DFT results

| compound | space group | case | functional | remark | E<sub>form</sub> [eV] |
|---|---|---|---|---|---|
| tetragonal Ag<sub>2</sub>Au<sub>3</sub> | P4/m | neutral Ag interstitial (Ag<sub>i</sub>), 30-atom cell, Au-rich | r2SCAN+SOC | doubtful: it includes the strain energy of another functional's geometry | 3.5 |
| cubic GaNi<sub>4</sub>Zr | F-43m | neutral Ga on the Zr site (Ga<sub>Zr</sub>), 24-atom cell, from the pure elements | PET-MAD-S 1.6 (machine-learned potential) | - | 2.1 |
| Ca3AuAl3Ge2 | P31m | neutral Al vacancy, 27-atom cell, from the pure elements | DFT-r2SCAN | - | 1.3 |
| monoclinic Bi<sub>2</sub>ZnRa<sub>2</sub> | C2/c | neutral vacancy on the Bi sublattice (V<sub>Bi</sub>), 30-atom cell, from the pure elements | DFT-PBEsol | - | 2.3 |